DFT results

[r²SCAN+rVV10] a free-standing (001) film of 2 cation layers cut from monoclinic (P21/c) ZrO2, in-plane lattice relaxed, with areas as cut, bare (remark: not checked against measurements; the film left that phase as it relaxed, and what it became depends on the search): energy gained by relaxing the in-plane lattice = 484.6 meV per cation